Simulation summary

## ScAlN2 [R3m], +3% biaxial strain in the (0001) plane
r²SCAN results
strain normal to the (0001) plane: -1.700 %

## Pt5In [P-62m], -1.6% biaxial strain in the (0001) plane
r²SCAN results
strain normal to the (0001) plane: 1.985 %

## Li2TaBiO6 [R3], +1% biaxial strain in the (0001) plane
r²SCAN results
strain normal to the (0001) plane: -0.654 %

## Ga3Al3TeSe2S3 [P31m], +2% biaxial strain in the (0001) plane
r²SCAN+D3(BJ) results
strain normal to the (0001) plane: -1.505 %

## MgSe<sub>2</sub>Te<sub>2</sub>Zn<sub>3</sub> [P3m1], biaxially strained by -3.6% in the (0001) plane
HSE06 results
strain normal to the (0001) plane: 2.183 %

## HfSeTe [P3m1], +3% biaxial strain in the (0001) plane
r²SCAN+D3(BJ) results
strain normal to the (0001) plane: -1.445 %

## PtS<sub>2</sub>SnTe<sub>2</sub> [P3m1], biaxially strained by -1% in the (0001) plane
r²SCAN+D3(BJ) results
strain normal to the (0001) plane: 1.411 %

## CdGaSbTe [R3m], biaxially strained by +0.75% in the (0001) plane
r²SCAN results
strain normal to the (0001) plane: -0.417 %